formula & space group & theory & ΔE$_{mix}$ vs. Cm MoSSe and Cm WSSe [meV/atom] \\
\hline
MoW$_3$S$_4$Se$_4$ & P1 & r2SCAN+rVV10 & -1.71 \\